orthorhombic Sr2GeO4 (space group Ama2, no. 40), ε_biax = -3% in the (010) plane; hybrid DFT (HSE06); calculated min. direct gap: 4.907 eV
trigonal YSc2Ga3N6 (space group P-3m1, no. 164); rMS-RPBEl; calculated min. direct gap: 1.065 eV
tetragonal AgInGeSe4 (space group I-4, no. 82); DFT (r2SCAN); calculated min. direct gap: 1.358 eV
tetragonal K2GeCl6 (space group I4/m, no. 87), [100]–[001] shear strain: +3%; GW (G0W0 from PBEsol); calculated min. direct gap: 4.597 eV
In4Se3S (space group R3m); RS-DDH; calculated min. direct gap: 1.298 eV
rhombohedral InScAl3N5 (space group R3m, no. 160), under uniaxial strain of +2.4% in the [0001] direction; hybrid DFT (HSE06); calculated min. direct gap: 2.508 eV; strain-induced change in total energy: 7.423 meV per atom; σ (uniaxial, tension positive): 8.181 GPa
rhombohedral Cs3TlF4 (space group R3m, no. 160), ε_biax = -2% in the (0001) plane; RS-DDH; calculated min. direct gap: 7.445 eV
zinc-blende CdSe (space group F-43m), +3% uniaxial strain along [111], other dimensions held; MN15; calculated min. direct gap: 2.329 eV; vs experiment: unstrained CdSe (zincblende, F-43m): band gap 1.7 eV (300 K)